Computed values

Compound  System  Method  Remark  Reaction enthalpy at 298 K [eV]
reaction Pt(CH3)2(cod)(g) + 10 NH3(g) → Pt(s) + 10 HCN(g) + 19 H2(g)  cod: 1,5-cyclooctadiene  ωB97M-V with measured sublimation enthalpies  this method missed its lab check  18.18
the reaction Ni(iPr-amd)2(g) + Al(CH3)3(g) → NiAl(s) + 2 CH3CH(CH3)NC(CH3)NC(CH3)CH3(g) + 3/2 C2H4(g) + 5/2 H2(g)  iPr-amd: N,N'-diisopropylacetamidinate  ωB97M(2) with measured sublimation enthalpies and rev-vdW-DF2's formation energy of the solid  the same calculation in ωB97M-V missed its lab check  1.15
reaction IrCp(CO)2(g) + 9/5 N2H4(g) → Ir(s) + 18/5 HCN(g) + 2 CO(g) + 3/2 H2(g) + 7/5 CH4(g)  -  CCSD(T) with measured sublimation enthalpies  -  1.53
the reaction Mo(N(CH3)2)4(g) + 12 HCOOH(g) → Mo(s) + 7 CO2(g) + 10 CO(g) + 12 H2(g) + 3 CH4(g) + 4 NH3(g)  -  CCSD(T) with measured sublimation enthalpies  -  1.38